Simulation summary

Within an independent-particle absorption spectrum (r2SCAN, shifted to HSE06's gap), chalcopyrite BeSnAs2 (I-42d) (gap: HSE06, wavelength: 589, thickness: 500) is found to have a calculated height of the onset of absorption above the band gap of 0.72 eV, a refractive index at 589 nm of 3.91 and a birefringence at 589 nm of 0.228.

Sc2Ti3O9 (C2/m) (gap: HSE06, wavelength: 589, thickness: 500) was studied in an independent-particle absorption spectrum (r2SCAN+rVV10, shifted to HSE06's gap), where its calculated height of the onset of absorption above the band gap equals 0.70 eV, its refractive index at 589 nm equals 2.37 and its birefringence at 589 nm equals 0.136.